First-principles data

We ran PBEsol on hexagonal CO<sub>2</sub> (carbon dioxide) (P6<sub>2</sub>22, #180) and found that its electron effective mass m* is 1.17 m₀.

When monoclinic ordered CdS<sub>0.5</sub>Se<sub>0.5</sub> (Cm, #8) (under +4.5% shear between [100] and [010]) is calculated with PBE, the electron effective mass m* is 0.08 m₀.